First-principles data

Calculations on an extra Y atom in amorphous Si3N4 (charge +3, Fermi level at mid-gap, mean over cells' lowest sites) with PBEsol on r2SCAN geometries (remark: not checked against measurements; a learned potential made the glass; the guest binds to a flaw of the glass in some cells; the glass settled further in some cells) yield a solution energy relative to bulk Y of -0.23 eV and a solution energy relative to a free Y atom of -4.84 eV. With r2SCAN molecular dynamics, we obtain for the recoil ejection of F from the surface of (110)-oriented tungsten with 4.7 × 10¹⁴ fluorine atoms/cm² added to its bare surface (F recoil perpendicular to and away from the surface, outermost site, 2 F–W surface bonds, cell area 0.85 nm², 0 K) (remark: this method missed its lab check on differences between elements' cohesive energies; the fragment may still share charge with the slab where its flight was stopped; may be off, as the trajectory didn't conserve energy well; from the kinematics of one elastic head-on hit from behind, so not a sputtering threshold) an E_min for He ions to deliver the threshold recoil of 9.61 eV, an E_min for Ne ions to deliver the threshold recoil of 5.53 eV, an E_min for Ar ions to deliver the threshold recoil of 6.33 eV, an E_min for Kr ions to deliver the threshold recoil of 9.17 eV, an E_min for Xe ions to deliver the threshold recoil of 12.5 eV and a knock-on threshold (incident electron energy) of 45.8 keV. With optB88-vdW//rev-vdW-DF2, we obtain for the (011) face of Rh2Si in Pnma (outer planes as cut: Rh2/Si2/Si2/Rh2 at depths of 0.0/0.1/1.1/1.3 Å, axes: 5.5 × 3.9 × 7.4 Å) (remark: not checked against measurements) a workfunction of 4.65 eV. Calculations on a pair of cubic L1_2 Al3Sc(111) leads joined through 8.1 × 10¹⁴ atoms cm⁻² of fluorine (from the lower lead upward, close-packed rows aligned, the leads mutually twinned) with r²SCAN (remark: an idealized interface; a lower structure may exist) yield a Q_Bader/A of the F of -7.1 e/nm². With r2SCAN ΔSCF on r2SCAN+rVV10 geometries, we obtain for a C atom (bonded to H, N and C, and to Rh of the surface; one of 2 alike) of intact adsorbed pyridine on pristine Rh(111) (at a coverage of 1.01/nm²) (remark: not checked against measurements) a core-level C 1s binding-energy shift (relative to C bonded to H, N and C in gaseous pyridine, after adding the adsorbate-free surface's work function) of -1.39 eV, an initial-state part of the C 1s shift (relative to C bonded to H, N and C in gaseous pyridine, after adding the adsorbate-free surface's work function) of 1.58 eV and a final-state (screening) part of the C 1s shift (relative to C bonded to H, N and C in gaseous pyridine, after adding the adsorbate-free surface's work function) of -2.97 eV. Calculations on one Al atom on free-standing pristine graphene, at 2% biaxial tension (saddle-point geometry for through-sheet diffusion) with r2SCAN+rVV10 yield an out-of-plane distance from the centre plane of the sheet of 1.17 Å, a net atomic charge of Al from Bader analysis of 2.04 e, a Hirshfeld atomic spin moment, Al of 0.40 μB, a total magnetization of 1 μB, a minimum Al–C distance of 1.89 Å and an E_def(sheet) of 11.95 eV. With rev-vdW-DF2//r2SCAN+rVV10, we obtain for Mo(NtBu)2(NMe2)2 adsorbed on β-Si3N4(0001) with 6.0 NH2 and 6.0 NH per nm² (coverage 0.67 per nm², intact) (remark: not checked against measurements) an Ead (negative values indicate attraction to the surface) of -0.68 eV. With optB88-vdW//rev-vdW-DF2, we obtain for molybdenum deposition via MoBr4(g) + 2 H2(g) → Mo(s) + 4 HBr(g) (remark: this method missed its lab check, putting depositions too far uphill) a ΔE_elec of reaction of 1.17 eV, a free energy of reaction, ΔGr, at 200 °C and a partial pressure of 1 bar for each gas of 0.52 eV, a free energy of reaction, ΔGr, at 300 °C and a partial pressure of 1 bar for each gas of 0.39 eV and a free energy of reaction, ΔGr, at 400 °C and a partial pressure of 1 bar for each gas of 0.27 eV. Calculations on the gas-phase dissociation Ni(OH)(Me-amd) → Ni(OH) + Me-amd (Me-amd: N,N'-dimethylacetamidinato) with ωB97M-V//ωB97X-D3(BJ) (remark: not checked against measurements) yield a D_0 of 3.63 eV. With r²SCAN, we obtain for Ta at the Σ7 (0001) twist GB in hcp Ru (substituted for Ru where the boundary is most open, one solute atom per 1.33 nm² of grain boundary) (remark: this method missed its lab check) an E_seg relative to a substitutional site in bulk Ru (negative if bound) of -0.27 eV. With PBE0-D3(BJ) on r2SCAN+rVV10 geometries, we obtain for the reaction P-O + H2O → P-OH + H-O of one molecule with one P-O bond in borophosphosilicate glass with three B and two P to 14 Si (modelled as Si28B6P4O75) (at one 1.56 Å bond picked as typical, with the attacked P bonded to 4 O, and the leaving O to 1 P and 1 Si at an angle of 147° to the bond) (remark: the same calculation in r2SCAN+rVV10 missed its lab check on reaction energies; the glass is a bond-switching model) an energy change on reaction, starting from the free gas and the gas-free glass (negative when favoured) of -0.46 eV. With B2GP-PLYP-D3(BJ)//ωB97X-D3(BJ), we obtain for the gas-phase dissociative electron attachment e⁻ + LaCl2(NEtMe) → LaCl(NEtMe) + Cl⁻ (remark: not checked against measurements) a reaction threshold energy from thermochemistry at 0 K of 1.90 eV. Calculations on Zn-site Al adjacent to Zn-site Na in zinc oxide (ZnO) (in the q = 0 charge state) with r²SCAN (remark: such values missed their lab check) yield an initial-state O 1s core-level binding energy shift relative to the pristine crystal for an atom 1.1 Å from the defect center of -0.35 eV, an initial-state O 1s core-level binding-energy shift relative to the perfect crystal, averaged over 2 atoms 2.4 Å from the defect center of 0.40 eV, an initial-state O 1s BE shift vs. pristine bulk (one atom at 2.7 Å from the defect center, lower-valued of 2 distinct environments there) of -0.86 eV, an O 1s BE shift vs. defect-free bulk in the initial-state approximation (single atom 2.7 Å from the defect centre, higher-valued of 2 environments at this distance) of -0.78 eV, an initial-state O 1s core-level binding energy shift relative to the pristine crystal for an atom 3.3 Å from the defect center of 0.39 eV and an initial-state O 1s BE shift vs. pristine bulk (one atom at 3.6 Å from the defect center, lower-valued of 2 distinct environments there) of -0.91 eV. Calculations on Me-amd adsorbed on Al-terminated θ-CuAl2(001) precovered with 8.2 N per nm² (1.46 nm² cell, Me-amd: N,N'-dimethylacetamidinate) with RPBE//rev-vdW-DF2 (remark: the same calculation in rev-vdW-DF2 missed its lab check on clean surfaces; the surface itself rearranges; the search may have missed a lower arrangement of the layer; may include a further rebuilding of the surface) yield a formation energy E_f with respect to gaseous CH4, NH3 and H2 of 4.58 eV and an E_ads − E_ads(clean surface), positive if weaker of 0.51 eV. Calculations on Ga–As bond cleavage in Ga(OH)2(H2O)-AsH2 (a cluster model of GaAs) by OH⁻ in aqueous solution (reactants plus 6 explicit H2O, etchant conc. 1 M, hydrolysis route) with ωB97M-V/SMD//B3LYP-D4 (remark: this method missed its lab check; includes the metal's uptake of water; the metal may hold too few waters) yield an electronic energy of the reactant complex relative to the isolated reactants of -134.2 kJ mol⁻¹, an electronic energy of the intermediate relative to the separated reactants (with the bond broken and no new group other than water on the metal) of -45.1 kJ/mol, a TS2 electronic energy (H transfer, vs. free reactants) of -35.2 kJ mol⁻¹ and an electronic energy ΔE of the product complex referenced to the free reactants of -111.6 kJ mol⁻¹. Calculations on a-In-Ga-O (In:Ga = 3:1) containing an F_i defect (site occupied as fluoride at defect charge -1, F shared by two In cations 2.12 and 2.21 Å away, electron chemical potential at the CBM, ½F2 reference state) with HSE06 (remark: a learned potential made the glass; not checked against measurements; one site in one model) yield a defect formation energy, q = -1 of -2.73 eV.